compound & space group & case & method & remark & Sb 3d core-level binding energy shift relative to substitutional Sb on the Ge site in charge state +1 [eV] & initial-state contribution to the Sb 3d core-level shift relative to substitutional Sb on the Ge site in charge state +1 [eV] & Sb 3d XPS shift due to final-state effects (referenced to antimony substituting for germanium in the +1 charge state) [eV] \\
\hline
diamond-cubic Ge & Fd-3m & Sb on Ge's site next to interstitial O, at the measured lattice, charge +1, atom: Sb with 4 Ge at 2.58 to 2.63 Å and 1 O at 2.89 Å, part of the defect & r²SCAN ΔSCF & such values missed their lab check, which had only other elements; one k-point can split like atoms by about 0.3 eV & -0.14 & -0.14 & 0.00 \\